| compound | symmetry | case | functional | remark | mean electron effective mass [electron masses] |
|---|---|---|---|---|---|
| InGa4P3As2 | I-4m2 | - | PBEsol | - | 0.06 |
| Ba2Sr2SbBr5 | Immm | - | vdW-DF-cx | - | 0.40 |
| ZnSiO3 | R3c | - | r2SCAN+D3(BJ) | - | 0.35 |
| CaZr2TeO8 | Cmmm | - | AM05 | - | 0.79 |
| AlSc2YN4 | R3m, rhombohedral | - | TM | doubtful: the gap is so narrow that the bands may be inverted | 0.26 |
| CdHg3TeSe3 | Cm | - | HISS | - | 0.04 |
| PbSWO6 | P3, trigonal | - | HSE06 | - | 1.01 |
| AuInTe2 | P1 | - | PBEsol | - | 0.30 |
| Ag2In2Zr2Te3Se3 | Pm | - | r2SCAN | - | 0.75 |
| IrKRb2O6 | Fm-3m, cubic | - | MS0 | - | 1.32 |
| LiGeP | R3m, rhombohedral | - | r2SCAN | - | 0.28 |
| ScAgO2 | P63/mmc | -1% biaxial strain in the (0001) plane | vdW-DF-cx | - | 0.55 |